DFT results

When a Bi4Se3(0001)/tetragonal GeO2(100) stack is calculated with r2SCAN+rVV10, the minimum distance across the interface d_min is 2.95 Å and the interfacial dipole is -1.29 eV.